Calculated properties

Co₄AlNiPt₄ in Cmmm by DFT (PBEsol) => net magnetization 0.85 μB per atom
inverse trirutile Cr₂TeO₆ by r²SCAN+rVV10 => net magnetization 0.67 μB per atom
Ni₅Ge, film with its surfaces parallel to the (100) planes, about 11 Å thick, with Pd for the outermost Ni by DFT (PBEsol) => net magnetization 0.15 μB per atom
K2NiF4-type VSr₂O₄(100) slab, 3.8 Å film by hybrid DFT (HSE06) => net magnetization 0.14 μB per atom
W2Co3Pt4 in C2/m by HSE12 => net magnetization 0.69 μB per atom
BiFeBa₂O₆(110) slab in Fm3̄m, 5.8 Å film by DFT (r2SCAN) (remark: not the ground state) => net magnetization 0.30 μB per atom
Al₂Ni₂PtCo(110) slab in P4mm, 8.0 Å film by SOGGA => net magnetization 0.22 μB per atom
Gd₂B₃C₂(100) slab in Cmmm, 8.5 Å film by hybrid DFT (HSE06) => net magnetization 2.12 μB per atom
GaCo₃Mg₂(101̄0) slab in P6₃/mmc, 12.6 Å film by DFT (PBEsol) => net magnetization 0.59 μB per atom
BaFeN3 in C2/m, (010) surface, 8.9 Å film by DFT (PBEsol) => net magnetization 0.04 μB per atom
cobalt(III) selenide, film with its surfaces parallel to the (0001) planes, about 10 Å thick, with Cr for the outermost Co by hybrid DFT (HSE06) => net magnetization 0.31 μB per atom
CoNb₈(100) slab in I4/mmm, 9.6 Å film by DFT (PBEsol) => net magnetization 0.14 μB per atom
Sn₂Ga₂Co₃ in C2/m by DFT (PBEsol) (remark: doubtful: it relaxed to a cell whose proportions differ from the given one's by over 8%) => net magnetization 0.10 μB per atom
Zn₆MnMg(010) slab in Amm2, 12.4 Å film by BEEF-vdW => net magnetization 0.32 μB per atom
Ni₁₂Pt₂MoCr in Cmmm by DFT (PBEsol) => net magnetization 0.06 μB per atom
Cr₂YbSi₂(100) slab in I4/mmm, 5.6 Å film by PBEsol+SOC (remark: doubtful; 4f moments left out) => net magnetization 0.46 μB per atom
MnPdS2 in R-3m, (11-20) surface, 7.8 Å film by hybrid DFT (HSE06) (remark: doubtful: the cells may be in different spin or electronic states, so their differences needn't come from the stated change) => net magnetization 0.85 μB per atom
Cu₄Ni₃(001) slab in C2/m, 5.2 Å film by DFT (r2SCAN) => net magnetization 0.31 μB per atom
GaFe₅V₄(101) slab in P4/mmm, 8.4 Å film by DFT (r2SCAN) (remark: doubtful) => net magnetization 0.43 μB per atom
Zn₃CoTi₄(110) slab in P4/mmm, 10.7 Å film by SOGGA => net magnetization 0.22 μB per atom
Cu₂PbSr₃O₆ in C2 by DFT (r2SCAN) => net magnetization 0.00 μB per atom
Al₂NiTi(110) slab in P4/mmm, 4.0 Å film by hybrid DFT (HSE06) => net magnetization 0.22 μB per atom
ZrWCoSi2 in I-4m2, (100) surface, 7.5 Å film by rVV10 => net magnetization 0.02 μB per atom
CoFe₄Zr₅(110) slab in P4/mmm, 4.4 Å film by r²SCAN+rVV10 => net magnetization 0.48 μB per atom